| Formula | System | Method | Remark | Result |
|---|---|---|---|---|
| AbC CbA-stacked bilayer HfS2 with antiparallel layer orientation | +4% equibiaxial strain, bottom-up stacking notation, uppercase anions | rev-vdW-DF2 | not checked against measurements; sensitive to the choice of valence shells | relative energy ΔE (reference: AbC AcB stacking) 62.21 meV per unit cell; interlayer gap Δz between the interfacial atomic planes 3.532 Å |
| AbC CbA-stacked bilayer PtS2 with antiparallel layer orientation | +4% equibiaxial strain, bottom-up stacking notation, uppercase anions | optB86b-vdW | not checked against measurements; sensitive to the choice of valence shells | relative energy ΔE (reference: AbC AcB stacking) 133.90 meV per unit cell; interlayer gap Δz between the interfacial atomic planes 3.623 Å |
| antiparallel bilayer of SnSe2 on HfSe2 midway between AbC AcB and AbC BaC stacking | stacking sequence read from the bottom up, capital letters denote anions, lattice-matched by strain | DFT-LDA | not checked against measurements | relative energy ΔE (reference: AbC AcB stacking) 23.14 meV per unit cell; interlayer gap Δz between the interfacial atomic planes 3.025 Å; potential step ΔV (upper minus lower vacuum) 8.6 mV |
| anti-aligned SnSe2 bilayer with a lateral offset midway between those of AbC AcB and AbC BaC stacking | site order: bottom to top, uppercase = anion | HSE06-D3(BJ) on r2SCAN+rVV10 geometries | not checked against measurements; sensitive to the layer spacing, which this method didn't relax | relative energy ΔE (reference: AbC AcB stacking) 31.41 meV per unit cell |
| monolayer PtSe2 on monolayer HfS2 in antiparallel AbC BaC stacking | stacking sequence read from the bottom up, capital letters denote anions, lattice-matched by strain | DFT-LDA | not checked against measurements | relative energy ΔE (reference: AbC AcB stacking) 21.63 meV per unit cell; interlayer gap Δz between the interfacial atomic planes 2.943 Å; potential step ΔV (upper minus lower vacuum) -139.1 mV; interlayer shear phonon frequency with the layers treated as rigid 11.1 cm⁻¹; rigid-layer breathing mode frequency 26.5 cm⁻¹ |
| anti-aligned SnS2 bilayer with a lateral offset midway between those of AbC AcB and AbC BaC stacking | site order: bottom to top, uppercase = anion | optB86b-vdW | not checked against measurements; sensitive to the choice of valence shells | relative energy ΔE (reference: AbC AcB stacking) 18.84 meV per unit cell; interlayer gap Δz between the interfacial atomic planes 3.090 Å |
| antiparallel bilayer of ZrSe2 with its upper layer shifted 1/6 of the cell's long diagonal from AbC CbA stacking | at -4% biaxial strain, sites lettered from the bottom, anions in capitals, AbC AcB is at 1/3 | r2SCAN+rVV10 | not checked against measurements | relative energy ΔE (reference: AbC AcB stacking) 40.49 meV per unit cell; interlayer gap Δz between the interfacial atomic planes 3.417 Å; potential step ΔV (upper minus lower vacuum) 19.7 mV |
| anti-aligned PtSe2 bilayer with a lateral offset midway between those of AbC AcB and AbC BaC stacking | -4% equibiaxial strain, bottom-up stacking notation, uppercase anions | HSE06-D3(BJ) on r2SCAN+rVV10 geometries | not checked against measurements; sensitive to the layer spacing, which this method didn't relax | relative energy ΔE (reference: AbC AcB stacking) 36.28 meV per unit cell |
| anti-aligned HfSe2 bilayer with a lateral offset midway between those of AbC AcB and AbC BaC stacking | +4% equibiaxial strain, bottom-up stacking notation, uppercase anions | DFT-LDA | not checked against measurements | relative energy ΔE (reference: AbC AcB stacking) 12.89 meV per unit cell; interlayer gap Δz between the interfacial atomic planes 3.084 Å |
| antiparallel bilayer of PtSe2 on HfSe2 with its upper layer shifted 1/6 of the cell's long diagonal from AbC CbA stacking | sites lettered from the bottom, anions in capitals, strained to a common lattice, AbC AcB is at 1/3 | r2SCAN+rVV10 | not checked against measurements | relative energy ΔE (reference: AbC AcB stacking) 54.62 meV per unit cell; interlayer gap Δz between the interfacial atomic planes 3.477 Å; potential step ΔV (upper minus lower vacuum) 51.9 mV |
| antiparallel bilayer of SnS2 on HfS2 in AbC CbA stacking | stacking sequence read from the bottom up, capital letters denote anions, lattice-matched by strain | rev-vdW-DF2 | not checked against measurements; sensitive to the choice of valence shells | relative energy ΔE (reference: AbC AcB stacking) 72.29 meV per unit cell; interlayer gap Δz between the interfacial atomic planes 3.565 Å |
| an antiparallel bilayer of HfS2 on ZrS2 with its upper layer shifted 5/12 of the cell's long diagonal from AbC CbA stacking | sites lettered from the bottom, anions in capitals, strained to a common lattice, AbC AcB is at 1/3 | r2SCAN+rVV10 | not checked against measurements | relative energy ΔE (reference: AbC AcB stacking) 6.99 meV per unit cell; interlayer gap Δz between the interfacial atomic planes 3.122 Å; potential step ΔV (upper minus lower vacuum) 40.6 mV |